Simulation summary

BaCaGa8 (space group Cmmm) was studied in MACE-MPA-0 (machine-learned potential), where its cell volume per atom equals 22 A^3/atom.